Simulation summary

| formula | system | method | remark | result |
|---|---|---|---|---|
| amorphous In-Ga mixed oxide with a molar In-to-Ga ratio of 1:5 | O atom (bonded to 3 Ga; to 4 Ga without the defect; 1.79 Å from the defect) at an O vacancy with one H 2.9 Å away (charge -1; as H on metal; the missing O was bonded to 4 Ga; the metals nearest to the vacant site are Ga at 1.4 Å, Ga at 1.5 Å, Ga at 2.4 Å, Ga at 3.5 Å and Ga at 3.8 Å) | DFT (r2SCAN) | such values missed their lab check; a learned potential made the glass; metals trap two of the electrons, and in HSE06 such forms are almost never as stable as charge +1 | ¹⁷O NMR quadrupolar coupling parameter C_Q 4.63 MHz; asymmetry η_Q of the quadrupole coupling tensor 0.22 |
| amorphous In-Ga-Zn oxide (In:Ga:Zn = 5:1:6) | O atom (bonded to 2 In and 1 Zn; 2.77 Å from the defect) at interstitial H (charge -1; as H on metal; nearest metals Zn at 1.6 Å, In at 2.0 Å, In at 3.3 Å, In at 3.3 Å and Zn at 3.4 Å) | DFT (r2SCAN) | such values missed their lab check; a learned potential made the glass; usually not the lowest form at this charge | ¹⁷O NMR quadrupolar coupling parameter C_Q -4.49 MHz; asymmetry η_Q of the quadrupole coupling tensor 0.52 |
| amorphous In-Ga-Zn oxide (In:Ga:Zn = 2:3:1) | O atom (bonded to 2 In and 1 Zn; 3.81 Å from the defect) at interstitial H (charge -1; as H on metal; nearest metals In at 2.0 Å, In at 2.0 Å, Ga at 2.6 Å, Zn at 3.2 Å and In at 3.3 Å) | HSE06 on r2SCAN geometries | such values missed their lab check; a learned potential made the glass; usually not the lowest form at this charge | ¹⁷O NMR quadrupolar coupling parameter C_Q 6.11 MHz |
| amorphous In-Zn oxide (In:Zn = 1:1) | O atom (bonded to 3 In and 1 Zn; 2.94 Å from the defect) at an O vacancy holding one H (charge +1; as H on metal; the missing O was bonded to 2 In and 2 Zn; nearest metals Zn at 1.9 Å, In at 2.1 Å, In at 2.2 Å, Zn at 2.3 Å and Zn at 3.0 Å) | HSE06 on r2SCAN geometries | such values missed their lab check; a learned potential made the glass | ¹⁷O NMR quadrupolar coupling parameter C_Q -3.64 MHz |
| Ga₂O₃ with an amorphous structure | O atom (bonded to 3 Ga; 3.12 Å from the defect) at interstitial H (charge -1; as H on metal; nearest metals Ga at 1.5 Å, Ga at 2.4 Å, Ga at 3.1 Å, Ga at 3.2 Å and Ga at 3.3 Å) | HSE06 on r2SCAN geometries | such values missed their lab check; a learned potential made the glass; usually not the lowest form at this charge | ¹⁷O NMR quadrupolar coupling parameter C_Q 5.49 MHz |
| amorphous Ga-Zn mixed oxide with a molar Ga-to-Zn ratio of 5:1 | O atom (bonded to 2 Ga and 2 Zn; 2.88 Å from the defect) at interstitial H (charge -1; as H on metal; nearest metals Ga at 1.6 Å, Ga at 2.6 Å, Ga at 2.7 Å, Ga at 2.8 Å and Zn at 2.9 Å) | HSE06 on r2SCAN geometries | such values missed their lab check; a learned potential made the glass; usually not the lowest form at this charge | ¹⁷O NMR quadrupolar coupling parameter C_Q -3.49 MHz |
| amorphous Ga-Zn mixed oxide with a molar Ga-to-Zn ratio of 1:5 | O atom (bonded to 2 Ga and 1 Zn; 3.36 Å from the defect) at an O vacancy (charge 0; the missing O was bonded to 1 Ga and 3 Zn; nearest metals Zn at 1.6 Å, Ga at 1.6 Å, Zn at 2.4 Å, Zn at 2.4 Å and Ga at 3.2 Å) | DFT (r2SCAN) | such values missed their lab check; a learned potential made the glass | ¹⁷O NMR quadrupolar coupling parameter C_Q 4.71 MHz; asymmetry η_Q of the quadrupole coupling tensor 0.44 |
| amorphous In-Zn oxide (In:Zn = 1:5) | O atom (bonded to 1 In and 3 Zn; 3.83 Å from the defect) at interstitial H (charge +1; as a hydroxyl; nearest metals Zn at 2.4 Å, Zn at 2.4 Å, Zn at 2.5 Å, Zn at 2.6 Å and Zn at 2.7 Å) | HSE06 on r2SCAN geometries | such values missed their lab check; a learned potential made the glass; includes a lasting rearrangement of the glass; the sign means little, as η is near 1 | ¹⁷O NMR quadrupolar coupling parameter C_Q -2.91 MHz |